formula, space group, functional, formation energy from the elements [eV atom⁻¹]
Sc3Ni2, R-3, r²SCAN, -0.35